Simulation summary

* single W adatom on the Cu(111) surface whose outermost layer is one-quarter Mn: transition-state theory on PBEsol (remark: not checked against measurements; a lower route may have been missed; functionals disagree on its spin; the added element's arrangement is assumed) Γ_hop per path in the easiest direction at 25 °C 2.9e-10 s⁻¹, Γ_hop per path in the easiest direction at 100 °C 7e-06 s⁻¹, Γ_hop per path in the easiest direction at 250 °C 0.70 s⁻¹, Γ_hop per path in the easiest direction at 400 °C 420 s⁻¹
* isolated Pt adatom on Ti(0001) under 1.5% biaxial tensile strain: transition-state theory on PBEsol (remark: not checked against measurements) Γ_hop per path in the easiest direction at 25 °C 7.4e+07 s⁻¹, Γ_hop per path in the easiest direction at 100 °C 6e+08 s⁻¹, Γ_hop per path in the easiest direction at 250 °C 6.4e+09 s⁻¹, Γ_hop per path in the easiest direction at 400 °C 2.4e+10 s⁻¹
* a single Pb adatom on Si(111), with one H on each top Si atom: transition-state theory on r²SCAN+rVV10 (remark: this method missed its lab check on barriers; the search for paths was incomplete; it has partly or wholly broken a bond of the surface; assumes that the spin changes freely along the path) Γ_hop per path in the easiest direction at 25 °C 130 s⁻¹, Γ_hop per path in the easiest direction at 100 °C 17000 s⁻¹, Γ_hop per path in the easiest direction at 250 °C 4.3e+06 s⁻¹, Γ_hop per path in the easiest direction at 400 °C 9.4e+07 s⁻¹
* single Bi atom adsorbed on Al(111): transition-state theory on r²SCAN+rVV10 (remark: this method missed its lab check on barriers) Γ_hop per path in the easiest direction at 25 °C 1.6e+09 s⁻¹, Γ_hop per path in the easiest direction at 100 °C 6.1e+09 s⁻¹, Γ_hop per path in the easiest direction at 250 °C 2.9e+10 s⁻¹, Γ_hop per path in the easiest direction at 400 °C 6.9e+10 s⁻¹
* single indium adatom on 4H-SiC(0001) bearing one H on each top Si atom: transition-state theory on PBEsol with r²SCAN+rVV10's prefactor (remark: the same calculation in r2SCAN+rVV10 missed its lab check on barriers; only a scale, as the barrier is under 3 kT) Γ_hop per path in the easiest direction at 25 °C 3.2e+11 s⁻¹, Γ_hop per path in the easiest direction at 100 °C 3.7e+11 s⁻¹, Γ_hop per path in the easiest direction at 250 °C 4.5e+11 s⁻¹, Γ_hop per path in the easiest direction at 400 °C 5e+11 s⁻¹
* single Nb atom adsorbed on W(110): transition-state theory on RPBE with r²SCAN+rVV10's prefactor (remark: the same calculation in r2SCAN+rVV10 missed its lab check on barriers) Γ_hop per path in the easiest direction at 25 °C 62 s⁻¹, Γ_hop per path in the easiest direction at 100 °C 7700 s⁻¹, Γ_hop per path in the easiest direction at 250 °C 1.9e+06 s⁻¹, Γ_hop per path in the easiest direction at 400 °C 4e+07 s⁻¹
* isolated Al adatom on Ru(0001) under 1.5% biaxial tensile strain: transition-state theory on PBEsol with r²SCAN+rVV10's prefactor (remark: not checked against measurements) Γ_hop per path in the easiest direction at 25 °C 1.4e+09 s⁻¹, Γ_hop per path in the easiest direction at 100 °C 7.1e+09 s⁻¹, Γ_hop per path in the easiest direction at 250 °C 4.3e+10 s⁻¹, Γ_hop per path in the easiest direction at 400 °C 1.2e+11 s⁻¹
* single cobalt adatom on iridium (111) subjected to 3% in-plane biaxial compression: transition-state theory on RPBE with r²SCAN+rVV10's prefactor (remark: not checked against measurements; only a scale, as the barrier is under 3 kT) Γ_hop per path in the easiest direction at 400 °C 1.3e+11 s⁻¹